First-principles data

[r²SCAN+rVV10] Ir(111) with adsorbed TaCl₅ and no other surface species or termination layer, molecular adsorption, coverage 0.98 nm⁻²: substrate deformation energy E_def,sub = 0.37 eV, deformation energy of the adsorbate = 3.31 eV, interaction energy of the strained adsorbate and surface in the distortion/interaction analysis = -6.52 eV, nonlocal dispersion component of E_ads = -1.01 eV, change in zero-point energy upon adsorption = 0.03 eV, ω_max of the adsorbate (harmonic) = 355 1/cm